Q: What does r2SCAN give for ZrIrPtCu in Pmmm, No. 47?
A: The mean Bader effective charge QB of Zr is 1.84 e, the mean Bader effective charge QB of Ir is -0.94 e, the mean Bader effective charge QB of Pt is -0.98 e and the mean Bader effective charge QB of Cu is 0.09 e.

Q: What does r2SCAN+rVV10 give for Ag2ScAlTe4 in I-4?
A: The mean Bader effective charge QB of Ag is 0.17 e, the mean Bader effective charge QB of Sc is 1.67 e, the mean Bader effective charge QB of Al is 2.00 e and the mean Bader effective charge QB of Te is -1.00 e.